{"compound": "SrLaMnTaO6", "space_group": "Pc", "method": "r2SCAN+U", "elastic constant (C46) [GPa]": 0.0}
{"compound": "ScTiSb", "space_group": "P4/nmm", "method": "r2SCAN", "elastic constant (C11) [GPa]": 130, "elastic constant (C12) [GPa]": 83.5, "elastic constant (C13) [GPa]": 62.3, "elastic constant (C33) [GPa]": 180, "elastic constant (C44) [GPa]": 47.6, "elastic constant (C66) [GPa]": 90.1}